{"compound": "atomic C adsorbed on Ir(111) precovered with 7.8 CO per nm²", "system": "1.03 nm² cell", "method": "rev-vdW-DF2", "d(C_ads–Ir_surf), shortest [Å]": 1.93}